First-principles data

Compound; Space group; Case; Functional; Remark; Density of states N(E) averaged over approximately E_F ± 0.2 eV [states/eV per atom]
Ru2GeSi; P4/mmm; (110) surface, 8.3 Å film; PBEsol; -; 0.468
B2CTe; R3m; free-standing 2D crystal, 4 layers; r2SCAN+rVV10+SOC; -; 0.225
intermetallic AuZn (10-10) surface; P63/mmc; 3.4 Å film; rev-vdW-DF2; -; 0.361
orthorhombic PtSi; -; -; LDA; -; 0.238
intermetallic Au3AgIn (11-20) surface; P3m1; 6.9 Å film; PBEsol; doubtful; 0.402
TiSSe; P3m1; free-standing 2D crystal, 4 layers; PBE+D3(BJ); -; 0.240
intermetallic CaAu2Cd; -; slab cut parallel to the (110) plane, about 7 Å thick; WC; doubtful; 0.430
marcasite FeTe2 (010) surface; -; 9.2 Å film; PBE; doubtful; 0.823
α-Ti; P63/mmc; (0001) surface, 9.2 Å film; PW91; -; 1.666
intermetallic CoGa2 (001) surface; P4/mmm; 17.1 Å film; PBE; -; 0.557
intermetallic AgCu2AuSn2 (100) surface; I4mm; 4.1 Å film; PBEsol; -; 0.431
B2NAs; C2/m; -; LDA; -; 0.131